formula; space group; functional; remark; energy of mixing ΔE_mix (reference states: Ta3Ru4Al and Ta3Ir4Al, both in space group P4/mmm) [meV atom⁻¹]
Ta3Ir3RuAl; I4/mmm; TM; doubtful; 26.85
Ta3IrRu3Al; I4mm; TM; doubtful: the cell and its end members may not have kept one structure; 33.73
Ta6Ir5Ru3Al2; I4mm; optB86b-vdW; doubtful: it includes the strain energy of another functional's geometry; 32.10